formula & symmetry & case & theory & remark & result \\
\hline
Pd2Au5Ag2 & - & film, in (001) orientation,, slab thickness of about 8 Å, indexed in the ordered cell, Au atoms nearest the surface replaced with Zn & rev-vdW-DF2 & - & N(E) within ~0.2 eV of E_F 0.351 states/eV per atom \\
monoclinic ScPdIn2 & C2/m & - & DFT-r2SCAN & - & N(E) within ~0.4 eV of E_F 0.548 states/eV per atom \\
orthorhombic CaNi2P4 & Fddd & (010) surface, d_slab = 11.5 Å & HISS & - & N(E) within ~0.2 eV of E_F 0.283 states/eV per atom \\
rhombohedral Nb3V3IrAu & R3 & - & DFT-HSE06 & - & formation energy per atom -0.28 eV per atom \\
cubic Cs2UBr6 & Fm-3m & - & DFT-HSE06 & doubtful & N(E) within ~0.4 eV of E_F 0.468 states/eV per atom; spin polarization near E_F 100 % \\
tetragonal YNi4Sn6 & I-42m & - & DFT-HSE06 & - & theoretical energy band gap 0.00 eV \\
In3Al2AsSb4 & C2 & neutral Sb vacancy (next to 2 Al and 2 In), 30-atom cell, from the pure elements & r2SCAN+D3(BJ)-ATM+SOC & doubtful: it includes the strain energy of another functional's geometry & formation energy 3.38 eV \\
RuPt4Pd3 & I4/mmm & neutral C interstitial, 32-atom cell & HSEsol & - & N(E) within ~0.4 eV of E_F 0.968 states/eV per atom \\
Sm2O3 & P-3m1 & - & PBEsol+SOC & - & N(E) within ~0.2 eV of E_F 2.477 states/eV per atom; maximum atom-resolved spin moment 4.964 Bohr magnetons; largest absolute orbital contribution to an atom's magnetic moment 1.870 Bohr magnetons \\
monoclinic K2Sn2S5 & C2/c & Se-on-S substitution (site 1 of 3), substitution level 1/20 & DFT-r2SCAN & - & substitution energy 0.06 eV \\
Mg2IrSi2 & P4/mbm & (100) surface, 12.4 Å film & DFT-HSE06 & - & theoretical energy band gap 0.00 eV \\
CsMgBr3 & P63/mmc & neutral Mg vacancy, 30-atom cell & PBE0 & - & theoretical largest energy gap near the Fermi level 3.946 eV; theoretical energy of the lowest unoccupied state relative to the highest occupied state 1.961 eV; M_tot per cell 2 Bohr magnetons; maximum atom-resolved spin moment 0.212 Bohr magnetons \\